Calculated properties

## pristine Cu(111), surface Cu atom (bonded to 9 Cu, and to Ti of the adsorbate; 0.2 Å below the adsorbate-free surface's top heavy atom) beside intact adsorbed TiBr4, θ = 1.14 nm⁻²
PBEsol ΔSCF on r²SCAN+rVV10 geometries results
remark: its lab check passed, but had no case like this
core-level Cu 2p3/2 binding energy (from the Fermi level, calibrated to one measured line): 933.21 eV
core-level Cu 2p3/2 binding-energy shift (relative to the substrate's own line): 0.40 eV

## a-InGaZnO4 at a low density of 5.53 g/cm³, Ga atom (neighbours O at 1.84, 1.87 and 1.87 Å; H at 1.56 Å; nearest metal Zn at 3.14 Å; 1.56 Å from the defect) at an O vacancy holding one H (charge -1; as H on metal; the missing O was bonded to 1 In and 2 Ga; nearest metals Ga at 1.6 Å, In at 2.3 Å, Ga at 2.6 Å, Zn at 3.5 Å and Ga at 3.5 Å)
LAK on r²SCAN geometries results
remark: such values missed their lab check; a learned potential made the glass; metals trap two of the electrons, and in HSE06 such forms are almost never as stable as charge +1; includes a lasting rearrangement of the glass
quadrupole coupling C_Q of ⁷¹Ga: -20.2 MHz
field-gradient asymmetry η: 0.65

## RuI(CO)2 → Ru(CO)2 + I (gas phase)
PBE0-D3(BJ)//ωB97X-D3(BJ) results
remark: not checked against measurements
bond dissociation energy at 0 K: 2.93 eV

## reaction Mo(acac)* → Mo(CH3C(O)CHC(CH2)O)* + H* on Mo(111), acac: acetylacetonate
RPBE//rev-vdW-DF2 results
remark: this method puts whole depositions too far uphill
reaction energy (each species adsorbed separately): -0.37 eV

## chlorinated monoclinic HfO2(-111), with 2.3 terminal Cl and 6.9 bridging Cl per nm², bis(ethylcyclopentadienyl)ruthenium adsorbed, 1.31 nm² cell
optB88-vdW//r²SCAN+rVV10 results
remark: not checked against measurements; includes the strain of a crowded layer
molecular adsorption energy (negative if bound): -0.88 eV

## NH2 adsorbed on the Si-terminated CoSi2(111) surface
optB88-vdW//rev-vdW-DF2 results
remark: the same calculation in rev-vdW-DF2 missed its lab check
formation energy (against NH3(g) and H2(g)): -0.85 eV

## decomposition of adsorbed SiBr2Cl to adsorbed SiBrCl and adsorbed Br on silicon-terminated TiSi(210) (indexed with b < c < a)
rev-vdW-DF2 results
remark: not checked against measurements
reaction energy (each species adsorbed separately): -0.15 eV

## Zn2SnO4 [P4122], Hf on Sn's site
r2SCAN results
Bader charge of the Hf atom (defect charge 0): 2.69 e